Computed values

[DFT-r2SCAN] cubic perovskite sodium antimonate(110) surface (remark: perhaps lowered by a distortion): surface energy = 1.2 J/m²